{"formula": "Ni2Mo3W3", "sg": "P4mm", "xc": "DFT (r2SCAN)", "density of states within about 0.2 eV of the Fermi energy [states/eV per atom]": 0.765, "isotropic shear modulus μ (Hill approximation) [GPa]": 78.83, "E_Hill [GPa]": 215.7, "elastic tensor component C11 [GPa]": 311.0, "elastic tensor component C12 [GPa]": 258.2, "elastic tensor component C13 [GPa]": 249.7}
{"formula": "Sc2Au4Cd3", "sg": "P-3m1", "xc": "DFT (r2SCAN)", "density of states within about 0.2 eV of the Fermi energy [states/eV per atom]": 0.495}
{"formula": "TaRu", "sg": "P4/mmm", "case": "+1% biaxial strain in the (100) plane, other dimensions held", "xc": "DFT-LDA", "density of states within about 0.2 eV of the Fermi energy [states/eV per atom]": 1.015, "mean carrier speed at the Fermi energy [10⁵ m/s]": 4.950, "ΔE vs. the undeformed cell [meV per atom]": 5.744, "direction-averaged in-plane stress σ_ip (positive for tension) [GPa]": 6.079}
{"formula": "Cr8Ir", "sg": "I4/mmm", "case": "+1.5% uniaxial strain along [001]", "xc": "DFT (r2SCAN)", "density of states within about 0.2 eV of the Fermi energy [states/eV per atom]": 0.931, "uniaxial stress σ (positive in tension) [GPa]": 6.265}
{"formula": "CoRu2W", "sg": "Pmm2", "xc": "DFT (r2SCAN)", "density of states within about 0.2 eV of the Fermi energy [states/eV per atom]": 0.758}
{"formula": "UNi4Zn", "sg": "F-43m", "case": "+0.8% biaxial strain in the (001) plane", "xc": "LDA+SOC", "density of states within about 0.2 eV of the Fermi energy [states/eV per atom]": 1.222, "ΔE vs. the undeformed cell [meV per atom]": 1.303, "direction-averaged in-plane stress σ_ip (positive for tension) [GPa]": 1.951}
{"formula": "Ni2TiSi3", "sg": "R3m", "xc": "WC", "density of states within about 0.2 eV of the Fermi energy [states/eV per atom]": 0.278}
{"formula": "WNb3C2N2", "sg": "P3m1", "xc": "WC", "density of states within about 0.2 eV of the Fermi energy [states/eV per atom]": 0.257}
{"formula": "SnGa3Cu2", "sg": "Cmmm", "xc": "DFT (PBEsol)", "density of states within about 0.2 eV of the Fermi energy [states/eV per atom]": 0.390}
{"formula": "epsilon1-Cu3Ge", "sg": "Pmmn", "case": "+2.4% uniaxial strain along [010]", "xc": "MS-PBEl", "density of states within about 0.2 eV of the Fermi energy [states/eV per atom]": 0.266}
{"formula": "VB2", "sg": "R-3m", "xc": "hybrid DFT (HSE06)", "density of states within about 0.2 eV of the Fermi energy [states/eV per atom]": 0.121}
{"formula": "MoPt", "sg": "Pmma", "case": "+3% biaxial strain in the (001) plane, other dimensions held", "xc": "DFT (PBEsol)", "density of states within about 0.2 eV of the Fermi energy [states/eV per atom]": 0.842, "mean carrier speed at the Fermi energy [10⁵ m/s]": 3.335, "ΔE vs. the undeformed cell [meV per atom]": 56.41, "direction-averaged in-plane stress σ_ip (positive for tension) [GPa]": 18.53}
{"formula": "SnPbAl2Rb2", "sg": "P4mm", "xc": "vdW-DF-C09", "remark": "doubtful", "density of states within about 0.2 eV of the Fermi energy [states/eV per atom]": 0.186}
{"formula": "NbZrSi2P2", "sg": "P4mm", "xc": "MS-PBEl", "density of states within about 0.2 eV of the Fermi energy [states/eV per atom]": 0.220}
{"formula": "VNdO3", "sg": "Pm-3m", "xc": "DFT (r2SCAN)", "density of states within about 0.2 eV of the Fermi energy [states/eV per atom]": 1.549, "DOS spin polarization near E_F [%]": 99.99}
{"formula": "NiZr3O", "sg": "Cmcm", "case": "(010) in-plane biaxial strain of +0.75%", "xc": "DFT (r2SCAN)", "remark": "doubtful: the average over energy may be far from the value at the Fermi level itself, and can even change the other way", "density of states within about 0.2 eV of the Fermi energy [states/eV per atom]": 0.662}
{"formula": "SnInCo2Ir2Hf2", "sg": "P-4m2", "case": "cell parameters taken from Hf2Ir2Co2ZnIn", "xc": "WC", "density of states within about 0.2 eV of the Fermi energy [states/eV per atom]": 0.424, "DOS spin polarization near E_F [%]": 25.70, "maximum local spin moment [μB]": 1.214}
{"formula": "Pb3Sn2Si3", "sg": "Amm2", "case": "(001) in-plane biaxial strain of +1.5%", "xc": "TM", "remark": "doubtful: the k-mesh, or the interpolation on it, may be too coarse", "density of states within about 0.2 eV of the Fermi energy [states/eV per atom]": 0.148}
{"formula": "CuNiSr2P2", "sg": "P-6m2", "xc": "WC", "density of states within about 0.2 eV of the Fermi energy [states/eV per atom]": 0.400}
{"formula": "Nb2WS4Se2", "sg": "P3m1", "case": "(0001) in-plane biaxial strain of +1.5%", "xc": "rev-vdW-DF2", "density of states within about 0.2 eV of the Fermi energy [states/eV per atom]": 0.695, "ΔE vs. the undeformed cell [meV per atom]": 6.044, "direction-averaged in-plane stress σ_ip (positive for tension) [GPa]": 3.180}
{"formula": "WPdS2Se2", "sg": "P-3m1", "xc": "DFT-LDA", "density of states within about 0.2 eV of the Fermi energy [states/eV per atom]": 0.291}
{"formula": "GaNiMg2O6", "sg": "R3", "case": "(0001) in-plane biaxial strain of +1%", "xc": "GAM", "density of states within about 0.2 eV of the Fermi energy [states/eV per atom]": 0.537, "DOS spin polarization near E_F [%]": -86.74, "maximum local spin moment [μB]": 0.191}
{"formula": "Sr3C", "sg": "Cmme", "case": "under 1 GPa pressure", "xc": "DFT (PBEsol)", "density of states within about 0.2 eV of the Fermi energy [states/eV per atom]": 1.077}
{"formula": "RuBaGeO6", "sg": "P312", "xc": "PBEsol+SOC", "density of states within about 0.2 eV of the Fermi energy [states/eV per atom]": 0.548, "maximum local spin moment [μB]": 0.990, "magnitude of the largest atomic orbital magnetic moment [μB]": 0.089}
{"formula": "PdTeI2", "sg": "P21/m", "case": "strained +2.25% in shear between [100] and [010]", "xc": "v2-sregTM", "remark": "doubtful: this method may have relaxed the cell to another structure than the given one", "density of states within about 0.2 eV of the Fermi energy [states/eV per atom]": 0.081}
{"formula": "Hf2FeCo", "sg": "P4/mmm", "xc": "SCAN", "density of states within about 0.2 eV of the Fermi energy [states/eV per atom]": 0.462, "mean carrier speed at the Fermi energy [10⁵ m/s]": 4.999, "DOS spin polarization near E_F [%]": 53.77, "maximum local spin moment [μB]": 1.240}
{"formula": "ZnCuRuMg", "sg": "Pmmm", "case": "(001) in-plane biaxial strain of +3.6%", "xc": "DFT (r2SCAN)", "density of states within about 0.2 eV of the Fermi energy [states/eV per atom]": 0.460, "mean carrier speed at the Fermi energy [10⁵ m/s]": 4.137, "ΔE vs. the undeformed cell [meV per atom]": 24.76, "direction-averaged in-plane stress σ_ip (positive for tension) [GPa]": 7.355}
{"formula": "Sn2Se3", "sg": "R-3m", "xc": "optB86b-vdW", "density of states within about 0.2 eV of the Fermi energy [states/eV per atom]": 0.179}
{"formula": "Al6WTi", "sg": "C2/m", "case": "uniaxial strain ∥ [100]: +1%", "xc": "LDA (VWN)", "density of states within about 0.2 eV of the Fermi energy [states/eV per atom]": 0.241}
{"formula": "InGaFe", "sg": "Pmmm", "case": "cell parameters taken from FeGaAl", "xc": "DFT (PBEsol)", "density of states within about 0.2 eV of the Fermi energy [states/eV per atom]": 0.656, "mean carrier speed at the Fermi energy [10⁵ m/s]": 4.406, "maximum local spin moment [μB]": 0.000}
{"formula": "In3P2Sb", "sg": "I4/mmm", "case": "under 2 GPa pressure", "xc": "DFT (PBEsol)", "density of states within about 0.2 eV of the Fermi energy [states/eV per atom]": 0.489}
{"formula": "CrW2HfN2", "sg": "P4mm", "xc": "DFT (PBEsol)", "density of states within about 0.2 eV of the Fermi energy [states/eV per atom]": 0.351}